First-principles data

crystal; symmetry; case; theory; magnetic moment of Cr (on the site nearest the fault plane) [μB]; magnetic moment of Cr (far from the fault) [μB]
NiAl; Pm-3m, no. 221; Cr substituting for Al at the (110) antiphase boundary, 1/2[1-11] translation, with the structure then moved off ideal parallel to the fault plane; r2SCAN; 3.04; 3.05